Computed values

In3Ga2Al2As7 in P1, triclinic, neutral In antisite on the Ga site (InGa) (site 2 of 2), 28-atom cell, from the pure elements; SevenNet-l3i5 (machine-learned potential); defect formation energy 0.27 eV
MgHg2Te3(010) in Imm2, orthorhombic, 20.6 Å film; DFT-r2SCAN; ionisation energy 5.52 eV
PtPd3Se8 in C2/m, monoclinic, freestanding sheet, 2 layers; r2SCAN+D3(BJ); energy of cleavage 0.62 J/m²
Sc4InBiO in P2_1/m, monoclinic; DFT-r2SCAN; density of states within about 0.4 eV of the Fermi energy 0.768 states/eV per atom